Y2PtP2S [P21/m] by r2SCAN+rVV10 -> calculated density 6.47 g/cm^3, formation energy ΔEcp relative to the most competing phases 203 meV/atom, cohesive energy (E_coh) 5.70 eV per atom, N(EF) 0.02 per eV per atom